First-principles data

According to LAK ΔSCF on r²SCAN geometries, an In atom (with a share of the trapped electrons; neighbours O at 2.08, 2.13, 2.27 and 2.44 Å; nearest metal In at 2.90 Å; 1.73 Å from the defect) at an O vacancy (charge 0; the missing O was bonded to 3 In; nearest metals In at 1.7 Å, In at 2.1 Å, In at 2.5 Å, In at 3.1 Å and In at 3.1 Å) in amorphous indium gallium zinc oxide with an atomic ratio of In:Ga:Zn = 4:1:1 (remark: not checked against measurements; a learned potential made the glass; it may ionize in a larger cell) has an E_B(In 3d) − ⟨E_B(In 3d, defect-free film)⟩ of -0.27 eV. At the DFT-r2SCAN level, interstitial N in Mo2C in Pbcn (another low site, N next to 6 Mo and 2 C, 2.07 Å from the nearest ideal Mo site) shows a QTAIM atomic charge q(N) of -1.44 e and a N Bader volume of 8.4 Å3. At the r²SCAN molecular dynamics level, the recoil ejection of TiO from the surface of TiN(100) with each replaced N exchanged for 2 O, 1.4 per nm², starting from the bare surface (single trajectory, E_recoil = 12.45 eV, TiO with its bridging ligands kicked collectively along the outward normal, 4 Ti–N + 4 O–Ti bonds to the surface, Ti depth 2.24 Å below the top atom, cell area 0.71 nm², 0 K) shows a magnetic moment summed over the atomic spheres of the TiO at 110.07 fs of 1.29 μB, a magnetic moment summed over the atomic spheres of the TiO at 145.52 fs of 1.24 μB and a magnetic moment summed over the atomic spheres of the TiO at 192.21 fs of 1.16 μB. According to ωB97M-V/SMD//B3LYP-D4 with no outer waters, the [Ba(C₆H₄O₂)(H₂O)₆] species in an aqueous medium (distorted dodecahedral, singlet, ligand bound by 2 phenolic O; ligand, in any protonation state: catecholate) has a Ba charge in Knizia's intrinsic atomic orbital scheme of 1.84 e, a total IAO partial charge on catecholate of -1.72 e, a mean net charge per inner-sphere water molecule in the intrinsic atomic orbital basis of -0.02 e and an IAO partial charge of the most positively charged hydrogen atom of 0.424 e. At the DFT-HSE06 level, a nearest-neighbor V_{Sc}–Ca_{Sc} pair in cubic scandia in #206 (lowest-energy structure on the migration pathway) (remark: the pair may not be bound; a rival form or path lies close; not checked against measurements) shows a trace of the relaxation volume tensor for q = -4, E_F at the VBM of 20.7 Å3 and a relaxation volume in charge state -4 with the Fermi level at the conduction band minimum of 15.5 Å3. According to DFT (LDA), antipolar Pbca-ZrO₂ with 3.12% of the host cations replaced by magnesium and 3.12% by tungsten (zero pressure, one Zr₃₀MgWO₆₄ SQS) (remark: not checked against measurements) has a shortest pseudocubic lattice parameter of 4.978 Å, a middle pseudocubic lattice parameter of 5.024 Å and a max(a_pc, b_pc, c_pc) of 5.199 Å. At the ωB97M-V/C-PCM//B3LYP-D4 level, the aqueous cleavage of the Si-O bond of Si(OH)3-OH by water (helped by H2PO4⁻) (plus 3 explicit H2O, etchant conc. 1 M, proceeding associatively) (remark: this method missed its lab check; the change with temperature is unreliable) shows a log₁₀(k_TST/s⁻¹) per bond (80 °C, [etchant] = 1 M) of 3.3 and a log₁₀(k_TST/s⁻¹) per bond (160 °C, [etchant] = 1 M) of 3.1. At the transition-state theory with Eckart tunneling on ωB97M-V//ωB97X-D3(BJ) level, the gas-phase abstraction SiH2I2 + SiCl3 → SiH2I + SiCl3I shows a log10 of the high-pressure-limit rate constant (cm³ molecule⁻¹ s⁻¹) at 100 °C of -16.7, a log10 of the high-pressure-limit rate constant (cm³ molecule⁻¹ s⁻¹) at 200 °C of -16.2, a log10 of the high-pressure-limit rate constant (cm³ molecule⁻¹ s⁻¹) at 300 °C of -15.9 and a log10 of the high-pressure-limit rate constant (cm³ molecule⁻¹ s⁻¹) at 400 °C of -15.6. According to DD-PBE0 on HSE06 geometries, a nearest-neighbor N_{O}–N_{O} pair in rutile tin dioxide (charge 0, spin 1, about C2h symmetry, nucleus: O with 3 Sn at 2.06 to 2.07 Å, 2.93 Å from the atom with the most spin, mean of 4 alike) has a ¹⁷O isotropic hyperfine coupling constant of -1.29 MHz, an electron–nuclear dipolar coupling constant T for ¹⁷O (A∥ = A_iso + 2T) of -1.25 MHz, a ¹⁷O NQCC of 6.47 MHz and a Voronoi spin population of the atom of 0.012 electrons. According to DFT-r2SCAN, a nearest-neighbor Hᵢ–In_{Zn} pair in zinc selenide (ZnSe) (charge 0, C3v symmetry, local vibrational mode: the 2nd highest of 2, a bend or wag of H across its bond to In, 2-fold degenerate) has a harmonic frequency shift on replacing the defect's hydrogen with deuterium of -196.9 cm^-1 and a harmonic H/D frequency ratio with the defect's H replaced by D of 1.400. At the r²SCAN ΔSCF on r²SCAN+rVV10 geometries level, a Cl atom (bonded to Nb; Cl-Nb 2.27 Å) of intact adsorbed NbCl5 on α-cristobalite SiO₂(101) with OSiMe3 and OH coverages of 2.4 and 2.4 nm⁻² (adsorbed at an areal density of 0.61/nm²) (remark: not checked against measurements; one of several forms of this termination) shows a Cl 2p3/2 core-level shift vs. the mean of the 5 Cl atoms bonded to Nb in gas-phase NbCl₅ of -1.24 eV, a Cl 2p3/2 initial-state CLS relative to the Cl bonded to Nb in the free NbCl₅ molecule, mean of 5 such atoms of -0.41 eV and a screening-induced part of the Cl 2p3/2 core-level shift relative to the average of 5 Cl atoms bonded to Nb in free NbCl₅ molecules of -0.83 eV. At the optB88-vdW//rev-vdW-DF2 level, Ru(CH₂CHCHCH₂)(CO)₃* → Ru(CH₂CHCHCH)(CO)₃* + H* on Ru(0001) precovered with 10.1 H/nm² (surface cell area 1.59 nm²) (remark: the same calculation in rev-vdW-DF2 missed its lab check on clean surfaces' barriers; a ligand is bound by another atom than usual; the search may have missed a lower arrangement of the layer) shows an activation energy from the adsorbed reactant of 0.67 eV. According to RPBE//rev-vdW-DF2, the elementary step Hf(NH₂)F₃* + H* → Hf(NH₂)F₂* + HF* on Hf/N-terminated HfN(100) (remark: a lower path, on which other bonds change too, may exist; freeing the products takes more than this barrier; a much lower path may exist; the saddle is mainly another motion than the bond's breaking; a reactant or product has no intact minimum) has an activation energy relative to the separately adsorbed reactants of 2.88 eV. According to ωB97M-V/SMD//B3LYP-D4, the second transition state in the aqueous cleavage of the Ge-O bond of Ge(OH)3-OSiH3 (a cluster model of SiGe's oxide) by acid hydrolysis with H3O⁺ (no further explicit waters, etchant at 1 mol/L, associative path; at this point: Ge-O breaks) (remark: the vibrations don't confirm a saddle) has an IAO charge on the central Ge atom of 1.84 e and an IAO charge on the leaving O of -0.88 e. At the DFT-HSE06 level, a nearest-neighbor Sc_{Si}–F_{C} pair in 4H-silicon carbide (4H polytype, charge -1, spin 1/2, on the hexagonal site of Si and the quasi-cubic site of C, about Cs symmetry, nucleus: Sc with 1 F at 2.02 Å and 3 C at 2.13 to 2.17 Å, part of the defect and with the most spin) (remark: not checked against measurements) shows a nuclear quadrupole coupling constant of ⁴⁵Sc of 10.3 MHz and an electric field gradient asymmetry parameter of 0.59. At the ωB97M-V//ωB97X-D3(BJ) level, the reactant complex (RC) of the protolysis W(OH)₃Cl₃(g) + H₂O(g) → W(OH)₄Cl₂(g) + HCl(g) (singlet spin state) (remark: not checked against measurements) shows a relative enthalpy ΔH at 298 K (isolated reactants taken as zero) of -51.4 kJ/mol.